Computed values

1. reaction TaH* → Ta* + H* on N-terminated ε-TaN(10-11): r2SCAN+rVV10//rev-vdW-DF2 (remark: the same calculation in rev-vdW-DF2 missed its lab check) activation barrier from the adsorbed reactant 0.73 eV
2. zinc cluster (n = 5) on a bare AlN(101̄0) substrate, minimum-energy piled-up or vertical arrangement: r2SCAN+rVV10 shortest Zn-Zn distance within the cluster 2.38 Å, shortest distance to a surface N atom 2.00 Å, net Bader charge on the cluster 0.06 e, net Hirshfeld spin moment on the cluster 0.0 μB, adhesion energy against the free cluster frozen in this shape (positive if bound) 4.40 eV
3. the aqueous oxidation of the Ge-H bond of GeH(GeH3)2-H (a cluster model of germanium) by Br2, 3 further explicit waters, etchant at 1 mol/L: r2SCAN-D4/SMD//B3LYP-D4 (remark: this method missed its lab check) Gibbs energy of the reactant complex relative to the separated reactants (25 °C) 23.2 kJ/mol, Gibbs energy of the product complex relative to the separated reactants (25 °C) -201.7 kJ/mol
4. reaction Rh(cod)* + O* → Rh(cyclo[CH2CH2CHCHCH2CHCHCH])* + OH* on Rh(211), cod: 1,5-cyclooctadiene: harmonic transition-state theory on r2SCAN+rVV10//rev-vdW-DF2 (remark: the same calculation in rev-vdW-DF2 missed its lab check on barriers; the slab's lower magnetic state isn't used) log10 of the forward rate constant in s⁻¹ (200 °C, per site at unit coverages) 1.7, log10 of the forward rate constant in s⁻¹ (300 °C, per site at unit coverages) 3.7, log10 of the forward rate constant in s⁻¹ (400 °C, per site at unit coverages) 5.0, log10 of the backward rate constant in s⁻¹ (300 °C, per site at unit coverages) -0.1
5. intermediate in the aqueous oxidation of the Ge-H bond of Ge(SiH3)2F-H (a cluster model of SiGe) by H2O2, 3 further explicit waters, etchant at 1 mol/L, multistep oxidation; at this point: adduct: B3LYP-D4/C-PCM Ge-H distance (bond to the leaving group) 1.540 Å, Ge-O distance (new bond) 2.010 Å, angle between the new bond and the bond to the leaving group 85 degrees
6. gas-phase ion-pair formation e⁻ + GaMeI → GaMe⁺ + I⁻ + e⁻: ωB97M-V//ωB97X-D3(BJ) (remark: not checked against measurements) thermochemical threshold energy at 0 K 6.48 eV
7. orthorhombic SrPdIn (space group Pnma), r²SCAN geometry, b < a < c setting: DFT (r2SCAN) ballistic conductance per area (across the (001) plane) 0.273 ×10¹⁵ S/m², ballistic conductance per area (across the (100) plane) 0.311 ×10¹⁵ S/m², ballistic conductance per area (across the (010) plane) 0.502 ×10¹⁵ S/m², ballistic conductance per area (across the (110) plane) 0.488 ×10¹⁵ S/m², ballistic conductance per area (across the (101) plane) 0.303 ×10¹⁵ S/m², ballistic conductance per area (across the (011) plane) 0.465 ×10¹⁵ S/m²
8. isolated Pt atom on free-standing monolayer h-BN with a tetravacancy (one N and its 3 neighbours removed) whose 6 rim sites are occupied by O: rev-vdW-DF2 on r2SCAN+rVV10 geometries (remark: not checked against measurements) barrier to pass through the sheet from where it lands 0.79 eV
9. amorphous SiO2 with 4.1 OH per nm², Mo(CO)6 adsorbed on a full inhibitor layer of benzotriazole (bound by benzotriazole + OH* → C6H4N3* + H2O; 2.1 per nm²), less one molecule per cell,, 1.45 nm² cell: rev-vdW-DF2//r2SCAN+rVV10 (remark: not checked against measurements; one patch of a glass that a learned potential made; the reference layer relaxed to a lower form; the slab has a lower form) molecular adsorption energy (negative if bound) -0.50 eV
10. Si2ON2 (space group Cmc21), Sc on Si's site: hybrid DFT (HSE06) (remark: a lower state may be missing; not checked against measurements) zero phonon line (electron capture at charge 0) 5.78 eV, relaxation energy (electron capture at charge 0) 1.20 eV, mean phonon energy (electron capture at charge 0) 86 meV, lower bound on the Huang Rhys factor (electron capture at charge 0) 13.9, classical barrier to nonradiative capture (electron capture at charge 0) 4.39 eV, emission peak if radiative (electron capture at charge 0) 4.59 eV
11. tetragonal LiPdH (space group P4/mmm), r2SCAN-relaxed structure: r2SCAN + Boltzmann transport with a constant mean free path (remark: this method missed its lab check) apparent carrier density from the size of the mean Hall coefficient at 295 K 6.46 ×10²² cm⁻³, Hall mobility at 295 K per nm of mean free path 0.654 cm²/(V s)
12. gas-phase reaction SiH3F → SiH3 + F: PBE0-D3(BJ) bond dissociation enthalpy at 298 K 600.8 kJ/mol, reaction entropy at 298 K and 1 bar 137 J/(mol K)
13. bcc W(110)/N/bcc W(110) junction with 12.3 N atoms per nm², stack order bottom → top, close-packed rows ∥: RPBE (remark: the same calculation in r2SCAN missed its lab check; an idealized interface) work of separation (at the weakest cut) 2.36 J/m²
14. the reaction SiFI* → SiI* + F* on Si-terminated tetragonal MoSi2(112): optB88-vdW//rev-vdW-DF2 (remark: not checked against measurements; the surface itself rearranges) reaction energy (each species adsorbed separately) -0.22 eV
15. CS⁻ formation by electron attachment to gas-phase HCS with loss of a neutral hydrogen atom: r2SCAN-D4//ωB97X-D3(BJ) (remark: not checked against measurements) thermochemical threshold energy at 0 K 2.10 eV
16. free-standing (011) slab of polar orthorhombic (Pca21) HfO₂ with 6 cation layers, polar axis [001], adsorbed species: OH⁻ (positive face) and H⁺ (negative face), 1 each per 37 Å²: r2SCAN+rVV10 (remark: not checked against measurements) surface stress along the cell's 5.22 Å edge (positive if tensile) -0.17 N/m, surface stress perpendicular to the cell's 5.22 Å edge (positive if tensile) 3.96 N/m, magnitude of the shear surface stress along the cell's 5.22 Å edge 0.16 N/m